Simulation summary

Q: What does r2SCAN+rVV10 give for a short-circuited W(110)/Hf0.5Zr0.5O2(001)/W(110) capacitor with a polar Pca2_1 film (8 cation planes thick, ordered alloy, bcc W strained to fit the film, abrupt single-domain model, polarization counted from cubic fluorite, with 1/2 O removed and 1/2 F added for each outermost cation at its top interface, polarized toward the top interface, at the interface that the polarization points away from) (remark: not checked against measurements)?
A: The areal density of contacts between oxygen in the film and tungsten in the electrode is 18.9 per nm², the shortest contact distance between film O and electrode W atoms is 2.06 Å, the ⟨d⟩ of O(film)–W(electrode) contacts is 2.18 Å, the areal density of contacts between zirconium in the film and tungsten in the electrode is 13.9 per nm², the shortest contact distance between film Zr and electrode W atoms is 2.95 Å and the ⟨d⟩ of Zr(film)–W(electrode) contacts is 3.41 Å.